Pb2CoMnY2 (P-4m2); LDA (remark: doubtful: it includes the strain energy of another functional's geometry); E_f: -0.18 eV/atom
CuAgGeTe3 (Cm); PBEsol (remark: doubtful: it includes the strain energy of another functional's geometry); E_f: -0.01 eV/atom